Calculated properties

HfZrNb2Se8 in P2/m by r²SCAN+D3(BJ) => cell volume per atom 23.4 Å³ per atom
Sb$_2$STeI$_2$ in Pmn2$_1$ by PET-MAD-S 1.6+D3(BJ) (machine-learned potential) => Voigt–Reuss–Hill shear modulus 9.91 GPa, E$_{Hill}$ 25.53 GPa, maximum phonon frequency at Γ (simulation cell) 320.4 cm⁻¹, ν$_H$ 0.287
Sn4SSeTe2 in Pm by rev-vdW-DF2 => hole eff. mass (directional harmonic avg.) 0.181 m_0
zinc-blende Si$_{0.5}$Ge$_{0.5}$, 1 + 1 superlattice by LAK => theoretical E$_g$ 1.18 eV [expt.: Si0.5Ge0.5 (alloy, amorphous): optical gap 1.43 eV (film, hydrogenated a-Si,Ge:H, about 50 at.% Ge, magnetron sputtered, Tauc plot)]
rock-salt HfN in Fm-3m by PBEsol => DOS within ~0.4 eV of E$_F$ 0.294 states/eV per atom
lithium silver fluoride (LiAgF) in P2/m, 1 + 1 superlattice by PBEsol => DOS within ~0.4 eV of E$_F$ 0.093 states/eV per atom
MoSeTe, sheet by revTPSS (remark: doubtful) => electron affinity (EA) 3.42 eV
Co-Au-Zn compound Co$_2$AuZn in C2/m by PET-OMat-S (machine-learned potential) => ΔE$_f$ 0.13 eV per atom
SbAsS2I2 in P21/m, 4 + 4 superlattice by r²SCAN+D3(BJ) => ρ 4.927 g/cm³, ⟨d$_{NN}$⟩ 2.586 Å, lattice constant a 8.603 Å, lattice parameter b 3.966 Å, unit-cell edge length c 20.33 Å, conventional unit-cell parameter β 90.18 deg
InGaSe2, sheet, two layers, turned 180°, Se over Se by PBE+D3 (remark: doubtful) => ionization potential (IP) 5.49 eV
ordered In$_{0.5}$Ga$_{0.25}$Al$_{0.25}$As in Pm by B3LYP => theoretical E$_g$ 0.90 eV
AuAgInSn in P2/m, 2 + 2 superlattice by LAK => DOS within ~0.4 eV of E$_F$ 0.328 states/eV per atom